amorphous SiO2 with 4.1 OH per nm², N atom (in C7H11HfN; bonded to 2 C and Hf; accepting an H bond from O) of the adsorbed product of the step O-H* + O-Hf(C5H5)(NMe2)2* → (O)2Hf(C5H5)(NMe2)* + HNMe2 (earlier: HfCp(NMe2)3 binds at O-H and loses NMe2 as HNMe2), coverage 0.69 per nm² by HSE06 ΔSCF on r2SCAN+rVV10 geometries (remark: its lab check passed, but had no case like this; one small patch, and a learned potential made the glass; the surface is metastable, as it has a lower form; the product may have lower forms) → core-level N 1s binding energy (from the vacuum level of the adsorbate-free surface, calibrated to one measured line) 403.94 eV
bare β-Si3N4(0001), surface N atom (bonded to 2 Si, and to Si of the adsorbate; 0.1 Å below the adsorbate-free surface's top heavy atom) beside reacted SiMe3Cl (split into C3H8Si (on N and Si), H (on N) and Cl (on Si)), coverage 0.67 per nm² by HSE06 ΔSCF on r2SCAN+rVV10 geometries (remark: its lab check passed, but had no case like this; the surface is metastable, as it has a lower form; other products may be lower) → core-level N 1s binding energy (from the vacuum level of the adsorbate-free surface, calibrated to one measured line) 403.00 eV, core-level N 1s binding-energy shift (relative to the substrate's own line) 0.34 eV